Computed values

Rb2FeSe2 in Ibam was studied in HSE06 (remark: doubtful: the run may have ended in a false, metastable or unconverged electronic or spin state), where its calculated E_gap equals 0.83 eV.
Within HSE06, KAgC2N2 in R-3m, rhombohedral (uniaxial [1-100] strain of -1%) is found to have a calculated E_gap of 4.63 eV.
Within rev-vdW-DF2, CIF3 in Cmc2_1, orthorhombic (+1.5% isotropic strain within the (010) plane) is found to have a calculated E_gap of 3.17 eV.
Within HSE06, Nb5CoZn4 in P4/mmm, tetragonal (constrained to the Hf5CoZn4 lattice) is found to have a calculated E_gap of 0.00 eV.
DyAgCu4 in F-43m, cubic (constrained to the UAgCu4 lattice) was studied in HSE06, where its calculated E_gap equals 0.00 eV.
Ta2Au9Ni in P4/mmm, tetragonal was studied in vdW-DF-cx, where its calculated E_gap equals 0.00 eV.
Within r2SCAN, Sc5In3 in Cmmm, orthorhombic (remark: doubtful: it relaxed to a cell whose proportions differ from the given one's by over 8%) is found to have a calculated E_gap of 0.00 eV.
BaSrZn6In in P-3m1, trigonal (P-3m1 site ordering, fraction of unlike pairs = 100%) was studied in r2SCAN, where its calculated E_gap equals 0.00 eV.
Within DSH, Cs2ScI5 in P4/mmm (-1.5% uniaxial strain along [001]) is found to have a calculated E_gap of 4.63 eV.
BeHg4Te5 in I-4, tetragonal (+2.4% isotropic strain within the (001) plane) was studied in HSEsol, where its calculated E_gap equals 0.39 eV.
Ni5LiP in P4/mmm, tetragonal (uniaxial [110] strain of +4.5%) was studied in PBEsol, where its calculated E_gap equals 0.00 eV.
Ba2UCoO6 in Fm-3m, cubic was studied in HSE06 (remark: doubtful), where its calculated E_gap equals 0.00 eV.
Within MS0, ordered Ge0.875Si0.125C in R3m, rhombohedral is found to have a calculated E_gap of 0.00 eV.
FeSbO4 in I4_1/a, tetragonal (external pressure of 6 GPa) was studied in HSE06, where its calculated E_gap equals 2.90 eV.
Within LAK, Ta4VB6 in Cmmm, orthorhombic is found to have a calculated E_gap of 0.00 eV.
Within HSE12, Mg2AgAl in P6_3/mmc, hexagonal is found to have a calculated E_gap of 0.00 eV.